PBEsol run on BInN2 (P3m1) finished: V/N = 10.4 Å^3/atom